Computed values

Crystal & Space group & Case & Functional & Result \\
\hline
tellurantimony (Sb$_{2}$Te$_{3}$) & - & Mn$_{i}$ center & r²SCAN+rVV10 & Bader charge of the Mn atom (defect charge +2) 0.98 e \\
ordered Ga$_{0.5}$Al$_{0.5}$Sb & P-4m2 & Mn$_{Ga}$ center, chemically ordered alloy & r²SCAN+rVV10 & Bader charge of the Mn atom (defect charge 0) 0.75 e; Bader charge of the Mn atom (defect charge -1) 0.77 e \\